Computed values

Task: estimate the HSE06 result for Ga incorporated on the Zr sublattice adjacent to Ta incorporated on the Zr sublattice in baddeleyite (O2Zr) (charge -1, spin 1/2, about C1 symmetry, nucleus: Ta with 7 O at 2.02 to 2.22 Å, part of the defect and with the most spin) (remark: transition-metal guests' couplings missed their lab check; much of the isotropic part may be the PAW potential's error; the PAW potential made test molecules' isotropic parts too large; the orbital term is left out, and may be large; the isotropic part lacks core polarization; in a test radical the isotropic part was over 25% off the all-electron value).
Answer: isotropic hyperfine interaction parameter for tantalum-181 -408 MHz

Q: What does HSE06 give for Ta on Hf's site next to Y on Hf's site in HfO2 in Pca21 (charge -1, spin 1/2, about C1 symmetry, nucleus: Ta with 7 O at 1.95 to 2.29 Å, part of the defect and with the most spin) (remark: transition-metal guests' couplings missed their lab check; much of the isotropic part may be the PAW potential's error; the PAW potential made test molecules' isotropic parts too large; the electron may be partly the host's own; the orbital term is left out, and may be large; the isotropic part lacks core polarization; in a test radical the isotropic part was over 25% off the all-electron value)?
A: The isotropic hyperfine interaction parameter for tantalum-181 is -480 MHz.

Task: estimate the HSE06 result for Ta on Hf's site next to interstitial H in HfZrO4 in Pc (polar orthorhombic phase, Hf and Zr in alternate (001) planes, charge +1, spin 1/2, about C1 symmetry, nucleus: Ta with 7 O at 2.01 to 2.31 Å, part of the defect and with the most spin) (remark: transition-metal guests' couplings missed their lab check; this charge is never the stable one; much of the isotropic part may be the PAW potential's error; the PAW potential made test molecules' isotropic parts too large; the orbital term is left out, and may be large; the isotropic part lacks core polarization; in a test radical the isotropic part was over 25% off the all-electron value).
Answer: isotropic hyperfine interaction parameter for tantalum-181 -443 MHz

Q: What does PBEsol on HSE06 geometries give for Ta incorporated on the Si sublattice in 4H-CSi in P63mc (4H polytype, charge -1, spin 1, on the quasi-cubic site of Si, about C3v symmetry, nucleus: Ta with 5 C at 2.07 to 2.77 Å, part of the defect and with the most spin) (remark: transition-metal guests' couplings missed their lab check; much of the isotropic part may be the PAW potential's error; the PAW potential made test molecules' isotropic parts too large; the orbital term is left out, and may be large; the isotropic part lacks core polarization)?
A: The isotropic hyperfine interaction parameter for tantalum-181 is -108 MHz.